According to r²SCAN ΔSCF on r²SCAN+rVV10 geometries, a surface Ru atom (bonded to H and 9 Ru, and to C of the adsorbate; 0.1 Å above the adsorbate-free surface's top heavy atom) beside the adsorbed product of the step OMe* → H2C=O* + H* (earlier: OMe is adsorbed alone) on clean Ru(0001) surface (coverage 0.99 per nm²) (remark: the product may have lower forms) has a Ru 3d5/2 core-level binding energy relative to E<sub>F</sub> (calibrated against one experimental peak) of 279.67 eV, a ΔE<sub>B</sub>(Ru 3d5/2) relative to the substrate line of -0.33 eV, a Ru 3d5/2 core-level shift excluding final-state screening, relative to the same line of the substrate of -0.35 eV and a final-state term of ΔE<sub>B</sub>(Ru 3d5/2) relative to the substrate peak of 0.02 eV.